First-principles data

Q: What does r2SCAN give for a neutral tin-site vacancy (V_Sn) (next to 4 Mg and 8 Sn) in Sn2Mg (R32, No. 155) (24-atom cell, Sn-rich) (remark: doubtful: it includes the strain energy of another functional's geometry)?
A: The defect formation energy is -0.02 eV.

Q: What does PET-OMat-S (machine-learned potential) give for a neutral germanium-site vacancy (V_Ge) in SnIn2GeTe4 (P2/m, No. 10) (32-atom cell, from the pure elements)?
A: The defect formation energy is 0.34 eV.

Q: What does PET-MAD-S 1.6 (machine-learned potential) give for a neutral palladium-on-bismuth antisite (Pd_Bi) in BiCuPd6 (P4/mmm, No. 123) (32-atom cell, from the pure elements)?
A: The defect formation energy is 1.03 eV.

Task: estimate the r2SCAN result for neutral interstitial iodine (I_i) in In2Tl3I5 (C2/m, No. 12) (30-atom cell, from the pure elements).
Answer: defect formation energy 0.41 eV

Q: What does r²SCAN+SOC give for a neutral platinum-on-gold antisite (Pt_Au) (next to 8 Au and 4 Pt) in Au3Pt (Pmmm, No. 47) (32-atom cell, Pt-rich) (remark: doubtful: it includes the strain energy of another functional's geometry)?
A: The defect formation energy is 0.17 eV.

Q: What does LDA give for a neutral Ni interstitial in Y2Ir3NiAl4 (P-4m2) (30-atom cell, from the pure elements) (remark: doubtful: it includes the strain energy of another functional's geometry)?
A: The defect formation energy is 0.46 eV.

Q: What does r²SCAN+SOC give for a neutral zinc-site vacancy (V_Zn) (site 1 of 3) in Zn3PdBa4 (Pmm2, No. 25) (32-atom cell, from the pure elements) (remark: doubtful: it includes the strain energy of another functional's geometry)?
A: The defect formation energy is 0.59 eV.

Q: What does OFR2 give for a neutral gallium-site vacancy (V_Ga) (site 6 of 6) in AlGa3As4 (R3m, No. 160) (48-atom cell, from the pure elements) (remark: doubtful: it includes the strain energy of another functional's geometry)?
A: The defect formation energy is 3.62 eV.

Q: What does optB88-vdW give for a neutral niobium-site vacancy (V_Nb) (site 1 of 2) in MoWNb2Se8 (P1, No. 1) (24-atom cell, from the pure elements) (remark: doubtful: it includes the strain energy of another functional's geometry)?
A: The defect formation energy is 4.66 eV.

Q: What does BEEF-vdW give for a neutral In vacancy (site 3 of 3) in CoIn6 (P4/mmm) (28-atom cell, In-rich) (remark: doubtful: it includes the strain energy of another functional's geometry)?
A: The defect formation energy is 0.04 eV.

Task: estimate the HSE06 result for a neutral aluminum-on-germanium antisite (Al_Ge) in AlScGe (P4/nmm, No. 129) (24-atom cell, from the pure elements) (remark: doubtful: it includes the strain energy of another functional's geometry).
Answer: defect formation energy 0.49 eV

Q: What does HSE06 give for a neutral Ta vacancy (11-fold site) in Ta6Ga5 (P63/mmc) (44-atom cell, Ta-rich) (remark: doubtful: it includes the strain energy of another functional's geometry)?
A: The defect formation energy is 2.67 eV.

Task: estimate the r2SCAN result for a neutral S-on-Se antisite (site 2 of 2) in Cd5S2Se3 (C2) (40-atom cell, from the pure elements).
Answer: defect formation energy -0.10 eV

Task: estimate the PBEsol result for a neutral iron-site vacancy (V_Fe) (site 2 of 4) in NiFe7 (R-3m, No. 166) (32-atom cell, Fe-rich).
Answer: defect formation energy 1.74 eV

Q: What does rSCAN give for a neutral selenium-site vacancy (V_Se) in Sc4SeS3 (Pm-3m, No. 221) (32-atom cell, from the pure elements) (remark: doubtful: it includes the strain energy of another functional's geometry)?
A: The defect formation energy is 3.40 eV.

Task: estimate the r²SCAN+SOC result for a neutral titanium-on-lanthanum antisite (Ti_La) in TiLaSb2 (P4/nmm, No. 129) (32-atom cell, from the pure elements) (remark: doubtful: it includes the strain energy of another functional's geometry).
Answer: defect formation energy 3.45 eV

Q: What does PBEsol give for a neutral palladium-site vacancy (V_Pd) in PdRb2SSe (Imm2, No. 44) (35-atom cell, from the pure elements) (remark: doubtful)?
A: The defect formation energy is 2.53 eV.

Task: estimate the r2SCAN result for a neutral arsenic-site vacancy (V_As) (next to 4 Ga) in AlGa7As2Sb6 (Cm, No. 8) (32-atom cell, from the pure elements).
Answer: defect formation energy 3.22 eV

Task: estimate the PET-OMat-S (machine-learned potential) result for a neutral cobalt-site vacancy (V_Co) (site 1 of 2) in Al4Co3Rh (P4/mmm, No. 123) (32-atom cell, from the pure elements).
Answer: defect formation energy 1.40 eV

Task: estimate the r2SCAN result for a neutral Si vacancy (site 3 of 3) in Sn2Si3 (I-4m2) (30-atom cell, Si-rich).
Answer: defect formation energy 1.88 eV

Q: What does HSE06 give for a neutral yttrium-site vacancy (V_Y) (11-fold site) in RuY6Sb2 (P-62m, No. 189) (27-atom cell, from the pure elements) (remark: doubtful: it includes the strain energy of another functional's geometry)?
A: The defect formation energy is 1.67 eV.

Task: estimate the LDA result for a neutral yttrium-on-thallium antisite (Y_Tl) (site 1 of 2) in Tl2YAcSe4 (P2/m, No. 10) (32-atom cell, from the pure elements).
Answer: defect formation energy -1.54 eV

Q: What does PET-OMAD-S (machine-learned potential) give for a neutral Ga-on-Sb antisite (site 3 of 4) in InGa6P3Sb4 (Cm) (42-atom cell, from the pure elements)?
A: The defect formation energy is 0.96 eV.

Task: estimate the PBEsol result for a neutral silicon-on-germanium antisite (Si_Ge) (site 14 of 15) in Ge15Si (Cm, No. 8) (64-atom cell, Ge-rich) (remark: doubtful: it relaxed to a cell whose proportions differ from the given one's by over 8%).
Answer: defect formation energy -0.20 eV

Task: estimate the r2SCAN result for a neutral titanium-site vacancy (V_Ti) in TiHf3N4 (Cmmm, No. 65) (32-atom cell, from the pure elements) (remark: doubtful).
Answer: defect formation energy 1.58 eV

Task: estimate the OFR2 result for a neutral nitrogen-site vacancy (V_N) (site 5 of 8) in AlScN2 (Pm, No. 6) (32-atom cell, from the pure elements) (remark: doubtful: it includes the strain energy of another functional's geometry).
Answer: defect formation energy 5.39 eV

Q: What does MACE-MPA-0 (machine-learned potential) give for a neutral niobium-site vacancy (v_Nb) (site 1 of 3) in V2WNb3C6 (Pm, No. 6) (24-atom cell, from the pure elements)?
A: The defect formation energy is 4.17 eV.

Q: What does r2SCAN give for a neutral sulfur-site vacancy (V_S) (next to 2 Cd and 4 Mg) in Cd2Mg2S3Te (Cmmm, No. 65) (32-atom cell, from the pure elements) (remark: doubtful: it includes the strain energy of another functional's geometry)?
A: The defect formation energy is 3.27 eV.

Task: estimate the PET-OMat-S (machine-learned potential) result for a neutral manganese-on-zirconium antisite (Mn_Zr) in MnZr3Sc3Sb2 (P-62m, No. 189) (27-atom cell, from the pure elements).
Answer: defect formation energy 0.95 eV

Task: estimate the MACE-MPA-0 (machine-learned potential) result for a neutral Co vacancy in Rh3CoGa4 (P4/mmm) (32-atom cell, from the pure elements).
Answer: defect formation energy 0.30 eV

Task: estimate the r2SCAN result for a neutral scandium-site vacancy (V_Sc) in Al2ScLa (Fm-3m, No. 225) (32-atom cell, from the pure elements) (remark: doubtful).
Answer: defect formation energy 2.16 eV

Task: estimate the HSE06 result for a neutral Ca vacancy in CaY2Pd (P4/mmm) (32-atom cell, from the pure elements) (remark: doubtful: it includes the strain energy of another functional's geometry).
Answer: defect formation energy 1.11 eV